First-principles data

paraelectric antimony sulfoiodide (Pnma) | r2SCAN+rVV10 and r2SCAN | electron Fröhlich coupling constant: 1.92 | e⁻ polaron binding energy: 29 meV | polaron effective mass m*<sub>p</sub> (electron): 0.57 m₀ | hole Fröhlich coupling constant: 2.62 | binding energy of the hole polaron: 41 meV | hole-polaron mass m<sub>pol</sub>: 1.5 m₀
LaRh<sub>2</sub>B<sub>2</sub>C (I4/mmm) | r²SCAN | phonon cutoff energy: 150 meV